Calculated properties

Formula; Symmetry; System; Theory; Remark; Result
Na2HgPb; Cmcm; r2SCAN structure, axes c < b < a; PBEsol + Boltzmann transport with a constant mean free path; not checked against measurements; "transverse Lorentz-force magnetoresistance Δρ/ρ (mean over three axes, B × MFP = 100 T nm) 5.8 %; transverse Lorentz-force magnetoresistance Δρ/ρ (mean over three axes, B × MFP = 1000 T nm) 140 %; orbital contribution to the longitudinal magnetoresistance at Bλ = 100 T nm, averaged over x, y and z 2.3 %; orbital contribution to the longitudinal magnetoresistance at Bλ = 1000 T nm, averaged over x, y and z 31 %"
amorphous In-Ga-Zn-O (In:Ga:Zn = 2:1:1); -; "Zn atom (bonded to 4 O; 2.62 Å from the defect) at interstitial H (charge -1; as H on metal; nearest metals Ga at 1.8 Å, In at 2.1 Å, Zn at 2.6 Å, Zn at 2.7 Å and In at 3.0 Å)"; LAK on r2SCAN geometries; "such values missed their lab check; a learned potential made the glass; usually not the lowest form at this charge"; electric quadrupole interaction constant C_Q(⁶⁷Zn) 10.5 MHz
HfZrO4; Pc; S_O defect, polar orthorhombic phase, Hf and Zr in alternate (001) planes, charge 0, on the O site with 2 Hf at 2.04 to 2.14 Å and 1 Zr at 2.17 Å, atom: Hf with 6 O at 2.06 to 2.24 Å and 1 S at 2.35 Å, 2.4 Å from the defect; HSE06 ΔSCF on r2SCAN geometries; "such values missed their lab check, which had only other elements; the frozen core may make Hf's shifts 10 to 20% too large"; E_B(Hf 4f) − E_B(Hf 4f, perfect crystal) -0.41 eV
α-cristobalite SiO2(101) with 4.9 single silanols per nm²; -; "band of the Si-O stretch of OH bonded to Hf and Si (mixed with the motion of the slab's own bonds; one mode per cell) at the reacting site before the step O-HfCl3* + H2O → O-HfCl2(OH)* + HCl (earlier: HfCl4 binds at O-H and loses Cl as HCl), 1.6 nm² cell"; PBEsol; "such values missed their lab check in r2SCAN+rVV10; less sure, as it couples to atoms that were held"; harmonic wavenumber 807 cm^-1
fluorosilicate glass (SiOF) with 7% F (modelled as Si36F8O68); -; one Ne atom; transition-state theory on r2SCAN+rVV10; "not checked against measurements; the glass is a bond-switching model; uncertain by an order of magnitude or more; a real film may be far more permeable; in some cells the top is approximate, as no saddle converged"; "median log10 gas permeability over 5 cells (mol·m⁻¹·s⁻¹·Pa⁻¹, dilute limit, 25 °C) -16.6; median log10 gas permeability over 5 cells (mol·m⁻¹·s⁻¹·Pa⁻¹, dilute limit, 200 °C) -15.5; median log10 gas permeability over 5 cells (mol·m⁻¹·s⁻¹·Pa⁻¹, dilute limit, 400 °C) -14.9; median log10 gas permeability over 5 cells (mol·m⁻¹·s⁻¹·Pa⁻¹, dilute limit, 900 °C) -14.2"
Hf2Al; I4/mcm; r2SCAN structure; PBEsol; -; Fermi velocity averaged over the Fermi surface 3.49 ×10⁵ m/s
AlN(0001) surface terminated by NH2 on three quarters of the top Al and by NH3 on the remaining quarter; -; MoOCl4 adsorbed, 1.00 nm² cell; transition-state theory on rev-vdW-DF2//r2SCAN+rVV10; "not checked against measurements; an electron probably moves on adsorption; the adsorbed molecule is an ion; the polar slab has an unscreened field"; "Arrhenius E_a for molecular desorption at 250 °C 0.64 eV; 150 °C rate constant for desorption as the intact molecule, as log10(k/s⁻¹) 9.0; 250 °C rate constant for desorption as the intact molecule, as log10(k/s⁻¹) 10.5; 350 °C rate constant for desorption as the intact molecule, as log10(k/s⁻¹) 11.4; 450 °C rate constant for desorption as the intact molecule, as log10(k/s⁻¹) 12.1"
loss of one Cl atom from adsorbed HfNCl3 to the Hf/N-terminated HfN(100) surface, leaving HfNCl2* and Cl*; -; -; optB88-vdW//rev-vdW-DF2; "this method puts whole depositions too far uphill; the program warned about an electronic state"; surface reaction energy ΔE, each adsorbate in its own cell 0.38 eV